Crystal & Symmetry & System & Theory & Result \\
\hline
NaIrS$_2$ & R$\bar{3}$m & H at an interstitial site & the study of a defect (r2SCAN, against HSE06's band edges) & defect formation energy E$_f$ (E$_F$ at midgap, most favorable chemical potentials) 2.01 eV; defect formation energy of interstitial hydrogen in the +1 charge state for E$_F$ at the top of the valence band 0.93 eV \\
YInF$_6$ & P2$_1$/m & - & r2SCAN+rVV10 & average volume per atom 11.6 Å³/atom \\
Zr$_2$Ni$_2$SnSb (101) surface & P$\bar{4}$m2 & - & PET-MAD & adsorption energy of intact CH$_4$ from a machine-learned potential, with geometries optimized by the same potential -0.59 eV; dissociative adsorption energy of CH$_4$ with fragments on neighboring sites, relaxed and evaluated with a machine-learned potential -1.42 eV \\
Chevrel-phase ErMo$_6$Se$_8$ & - & - & r2SCAN & average volume per atom 20.4 Å³/atom \\
Li$_3$GaGeO$_5$ & C2/m & - & r2SCAN & ρ$_{calc}$ 4.72 g/cm³; energy relative to competing phases 36 meV/atom; atomisation energy per atom 4.70 eV atom⁻¹ \\
Cu$_2$CdI$_4$ & I$\bar{4}$2m & - & optB86b-vdW & E$_f$ -0.30 eV atom⁻¹ \\
ZnSiSb2 & I-42d & - & DD-RSH-CAM with spin-orbit coupling & computed E$_g$ 0.91 eV \\
Re$_3$Ge$_3$As$_4$ (211) surface & Im$\bar{3}$m & differently terminated & r2SCAN & E$_{surf}$ 1.37 J/m^2 \\
Th$_3$Sn$_2$O$_8$ & I4/mmm & - & r2SCAN+rVV10 & ρ$_{calc}$ 8.73 g/cm³; energy relative to competing phases 40 meV/atom; atomisation energy per atom 7.10 eV atom⁻¹ \\
CeOs$_3$ (210) surface & Pm$\bar{3}$m & - & PBE & electron work function 3.59 eV \\
olivine-type Ca$_2$SiSe$_4$ & - & - & r2SCAN & average volume per atom 28.4 Å³/atom \\
La$_3$CuSiS$_7$ & P6$_3$ & - & r2SCAN & compression modulus 66 GPa \\